Simulation summary

According to optB88-vdW//rev-vdW-DF2, Ni(111) slab with a SiH adsorbate layer (supercell area of 0.85 nm²) (remark: not checked against measurements; lies above a mixture of thinner and denser layers in rev-vdW-DF2) has an average formation energy per adsorbate at a coverage of 10.6 nm⁻², relative to gas-phase SiH4 and H2 of -0.98 eV.
According to r2SCAN+rVV10//rev-vdW-DF2, Ir(111) slab with a HCOO adsorbate layer (supercell area of 1.03 nm²) has an average formation energy ΔE_form per adsorbed species at 8.7 adsorbates/nm², with gaseous H2O, CH4 and H2 as references of 1.37 eV and an average formation energy ΔE_form per adsorbed species at 9.7 adsorbates/nm², with gaseous H2O, CH4 and H2 as references of 1.67 eV.
According to optB88-vdW//rev-vdW-DF2, P/RhAl(110) adlayer system with atomic P on the mixed Al/Rh termination (supercell area of 1.01 nm²) (remark: not checked against measurements) has an average formation energy per adsorbate at a coverage of 1.0 nm⁻², relative to gas-phase PH3 and H2 of -0.85 eV, an average formation energy per adsorbate at a coverage of 4.0 nm⁻², relative to gas-phase PH3 and H2 of -0.88 eV, an average formation energy per adsorbate at a coverage of 5.9 nm⁻², relative to gas-phase PH3 and H2 of -0.80 eV, an average formation energy per adsorbate at a coverage of 7.9 nm⁻², relative to gas-phase PH3 and H2 of -0.79 eV, an average formation energy per adsorbate at a coverage of 9.9 nm⁻², relative to gas-phase PH3 and H2 of -0.70 eV and an average formation energy per adsorbate at a coverage of 11.9 nm⁻², relative to gas-phase PH3 and H2 of -0.65 eV.
At the optB88-vdW//rev-vdW-DF2 level, an adlayer of acac on Sc/Si-terminated ScSi(010) (axes c < a < b) (1.16 nm² cell, acac: acetylacetonate) (remark: not checked against measurements; lies above a mixture of thinner and denser layers in rev-vdW-DF2) shows an average formation energy ΔE_form per adsorbed species at 1.7 adsorbates/nm², with gaseous CH4, H2O and H2 as references of 1.80 eV.
According to optB88-vdW//rev-vdW-DF2, N(CH3)2/TiN(100), N/Ti-terminated surface (supercell area of 1.07 nm²) (remark: not checked against measurements; a forced packing, past saturation) has an average formation energy ΔE_form per adsorbed species at 6.5 adsorbates/nm², with gaseous CH4, NH3 and H2 as references of 1.79 eV.
At the RPBE//rev-vdW-DF2 level, an adlayer of Cp on Si-terminated HfSi(210) (axes b < c < a) (2.14 nm² cell) (remark: not checked against measurements) shows an average formation energy per adsorbate at a coverage of 0.5 nm⁻², relative to gas-phase CH4 and H2 of 5.88 eV, an average formation energy per adsorbate at a coverage of 0.9 nm⁻², relative to gas-phase CH4 and H2 of 5.88 eV, an average formation energy per adsorbate at a coverage of 1.4 nm⁻², relative to gas-phase CH4 and H2 of 5.92 eV, an average formation energy per adsorbate at a coverage of 1.9 nm⁻², relative to gas-phase CH4 and H2 of 5.94 eV, an average formation energy per adsorbate at a coverage of 2.3 nm⁻², relative to gas-phase CH4 and H2 of 6.11 eV and an average formation energy per adsorbate at a coverage of 2.8 nm⁻², relative to gas-phase CH4 and H2 of 6.23 eV.
At the RPBE//rev-vdW-DF2 level, an adlayer of TaCp on N-terminated ε-TaN(10-11) (supercell area of 1.12 nm²) (remark: not checked against measurements; a forced packing, past saturation) shows an average formation energy per adsorbed species at 5.4 per square nanometre, referred to solid tantalum and the gases CH4 and H2 of 7.17 eV.
At the rev-vdW-DF2 level, Ru(10-11) slab with a SiH3 adsorbate layer (supercell area of 0.93 nm²) (remark: at best metastable in rev-vdW-DF2) shows an average formation energy per adsorbate at a coverage of 1.1 nm⁻², relative to gas-phase SiH4 and H2 of -2.59 eV, an average formation energy per adsorbate at a coverage of 2.2 nm⁻², relative to gas-phase SiH4 and H2 of -2.55 eV, an average formation energy per adsorbate at a coverage of 3.2 nm⁻², relative to gas-phase SiH4 and H2 of -2.50 eV, an average formation energy per adsorbate at a coverage of 4.3 nm⁻², relative to gas-phase SiH4 and H2 of -2.45 eV, an average formation energy per adsorbate at a coverage of 5.4 nm⁻², relative to gas-phase SiH4 and H2 of -2.26 eV and an average formation energy per adsorbate at a coverage of 6.5 nm⁻², relative to gas-phase SiH4 and H2 of -1.77 eV.
At the rev-vdW-DF2 level, a CN adlayer on the Si-terminated PtSi(011) surface (axes b < a < c) (supercell area of 1.58 nm²) (remark: not checked against measurements; the surface itself rearranges; lies above a mixture of thinner and denser layers in rev-vdW-DF2) shows an average formation energy ΔE_form per adsorbed species at 7.6 adsorbates/nm², with gaseous CH4, NH3 and H2 as references of 2.76 eV.
According to RPBE//rev-vdW-DF2, OH adsorbed on Si-terminated tetragonal WSi2(112) (supercell area of 1.24 nm²) (remark: not checked against measurements; the surface itself rearranges; at best metastable in rev-vdW-DF2; lies above a mixture of thinner and denser layers in rev-vdW-DF2) has an average formation energy per adsorbate at a coverage of 12.9 nm⁻², relative to gas-phase H2O and H2 of -0.55 eV.
According to r2SCAN+rVV10//rev-vdW-DF2, SiH adlayer on the Si-terminated Mo5Si3 (110) facet (supercell area of 1.01 nm²) (remark: not checked against measurements) has an average formation energy per adsorbate at a coverage of 12.9 nm⁻², relative to gas-phase SiH4 and H2 of -0.14 eV.
According to RPBE//rev-vdW-DF2, an adlayer of CH3C on Co/Si-terminated CoSi(100) (1.17 nm² cell) (remark: not checked against measurements) has an average formation energy per adsorbate at a coverage of 7.7 nm⁻², relative to gas-phase CH4 and H2 of 3.13 eV.
At the r2SCAN+rVV10//rev-vdW-DF2 level, the CH3O(ads) layer on TiSi2(131) (C54 phase, Si/Ti-term., a < b < c) (supercell area of 1.11 nm²) (remark: not checked against measurements) shows an average formation energy ΔE_form per adsorbed species at 0.9 adsorbates/nm², with gaseous CH4, H2O and H2 as references of -0.57 eV, an average formation energy ΔE_form per adsorbed species at 2.7 adsorbates/nm², with gaseous CH4, H2O and H2 as references of -0.57 eV, an average formation energy ΔE_form per adsorbed species at 5.4 adsorbates/nm², with gaseous CH4, H2O and H2 as references of -0.26 eV, an average formation energy ΔE_form per adsorbed species at 6.3 adsorbates/nm², with gaseous CH4, H2O and H2 as references of -0.15 eV, an average formation energy ΔE_form per adsorbed species at 9.0 adsorbates/nm², with gaseous CH4, H2O and H2 as references of 0.03 eV and an average formation energy ΔE_form per adsorbed species at 10.0 adsorbates/nm², with gaseous CH4, H2O and H2 as references of 0.21 eV.
At the optB88-vdW//rev-vdW-DF2 level, an adlayer of NH2 on Si-terminated Mo3Si(110) (1.35 nm² cell) (remark: not checked against measurements) shows an average formation energy per adsorbate at a coverage of 0.7 nm⁻², relative to gas-phase NH3 and H2 of -0.88 eV, an average formation energy per adsorbate at a coverage of 3.0 nm⁻², relative to gas-phase NH3 and H2 of -0.86 eV, an average formation energy per adsorbate at a coverage of 4.4 nm⁻², relative to gas-phase NH3 and H2 of -0.79 eV, an average formation energy per adsorbate at a coverage of 5.9 nm⁻², relative to gas-phase NH3 and H2 of -0.74 eV, an average formation energy per adsorbate at a coverage of 8.9 nm⁻², relative to gas-phase NH3 and H2 of -0.60 eV and an average formation energy per adsorbate at a coverage of 10.3 nm⁻², relative to gas-phase NH3 and H2 of -0.51 eV.
At the rev-vdW-DF2 level, OH adlayer on the Si-terminated CoSi2 (111) facet (supercell area of 1.12 nm²) (remark: not checked against measurements; the surface itself rearranges; lies above a mixture of thinner and denser layers in rev-vdW-DF2; may be far too high, as forms that rebuild the surface were set aside) shows an average formation energy per adsorbate at a coverage of 16.1 nm⁻², relative to gas-phase H2O and H2 of -0.80 eV.
According to optB88-vdW//rev-vdW-DF2, CH/NiSi(111), Ni/Si-terminated surface (supercell area of 1.16 nm²) (remark: not checked against measurements) has an average formation energy per adsorbate at a coverage of 0.9 nm⁻², relative to gas-phase CH4 and H2 of 0.96 eV, an average formation energy per adsorbate at a coverage of 3.5 nm⁻², relative to gas-phase CH4 and H2 of 1.08 eV and an average formation energy per adsorbate at a coverage of 5.2 nm⁻², relative to gas-phase CH4 and H2 of 1.07 eV.
At the RPBE//rev-vdW-DF2 level, an adlayer of NH2 on Si-terminated NbSi2(10-12) (1.53 nm² cell) (remark: not checked against measurements; the surface itself rearranges) shows an average formation energy per adsorbate at a coverage of 7.8 nm⁻², relative to gas-phase NH3 and H2 of -0.31 eV, an average formation energy per adsorbate at a coverage of 9.8 nm⁻², relative to gas-phase NH3 and H2 of -0.14 eV, an average formation energy per adsorbate at a coverage of 11.7 nm⁻², relative to gas-phase NH3 and H2 of 0.03 eV and an average formation energy per adsorbate at a coverage of 13.7 nm⁻², relative to gas-phase NH3 and H2 of 0.17 eV.
According to RPBE//rev-vdW-DF2, an adlayer of TaCp on Al-terminated Al3Ta(110) (supercell area of 1.86 nm²) (remark: not checked against measurements; lies above a mixture of thinner and denser layers in rev-vdW-DF2; the program warned about an electronic state) has an average formation energy per adsorbed species at 3.2 per square nanometre, referred to solid tantalum and the gases CH4 and H2 of 6.32 eV.
At the r2SCAN+rVV10//rev-vdW-DF2 level, Br adatom overlayer on Mo(110) (supercell area of 1.12 nm²) shows an E_form per adsorbate (mean, 8.0 nm⁻², Br2(g) reference) of -2.76 eV, an E_form per adsorbate (mean, 8.9 nm⁻², Br2(g) reference) of -2.60 eV and an E_form per adsorbate (mean, 10.7 nm⁻², Br2(g) reference) of -2.24 eV.
At the RPBE//rev-vdW-DF2 level, an adlayer of HCOO on W(110) (1.14 nm² cell) (remark: lies above a mixture of thinner and denser layers in rev-vdW-DF2) shows an average formation energy ΔE_form per adsorbed species at 2.6 adsorbates/nm², with gaseous H2O, CH4 and H2 as references of 0.96 eV, an average formation energy ΔE_form per adsorbed species at 3.5 adsorbates/nm², with gaseous H2O, CH4 and H2 as references of 0.85 eV and an average formation energy ΔE_form per adsorbed species at 5.3 adsorbates/nm², with gaseous H2O, CH4 and H2 as references of 0.83 eV.
At the r2SCAN+rVV10//rev-vdW-DF2 level, an adlayer of (CH3)3CN on Mo/N-terminated β-Mo2N(001) (1.08 nm² cell) (remark: not checked against measurements; a forced packing, past saturation) shows an average formation energy ΔE_form per adsorbed species at 4.6 adsorbates/nm², with gaseous CH4, NH3 and H2 as references of 2.73 eV and an average formation energy ΔE_form per adsorbed species at 5.6 adsorbates/nm², with gaseous CH4, NH3 and H2 as references of 3.57 eV.
At the r2SCAN+rVV10//rev-vdW-DF2 level, an adlayer of EtCp on Al/Ir-terminated IrAl(110) (1.02 nm² cell) (remark: not checked against measurements; a forced packing, past saturation) shows an average formation energy per adsorbate at a coverage of 4.9 nm⁻², relative to gas-phase CH4 and H2 of 7.77 eV.
At the r2SCAN+rVV10//rev-vdW-DF2 level, an adlayer of (CH3)3CN on Si-terminated tetragonal MoSi2(112) (1.24 nm² cell) (remark: not checked against measurements; the surface itself rearranges; a forced packing, past saturation) shows an average formation energy ΔE_form per adsorbed species at 4.8 adsorbates/nm², with gaseous CH4, NH3 and H2 as references of 3.52 eV.
According to optB88-vdW//rev-vdW-DF2, an adlayer of NH2 on Al/Ni-terminated NiAl(110) (0.94 nm² cell) (remark: not checked against measurements) has an average formation energy per adsorbate at a coverage of 1.1 nm⁻², relative to gas-phase NH3 and H2 of -0.53 eV, an average formation energy per adsorbate at a coverage of 4.3 nm⁻², relative to gas-phase NH3 and H2 of -0.46 eV, an average formation energy per adsorbate at a coverage of 6.4 nm⁻², relative to gas-phase NH3 and H2 of -0.43 eV and an average formation energy per adsorbate at a coverage of 8.5 nm⁻², relative to gas-phase NH3 and H2 of -0.43 eV.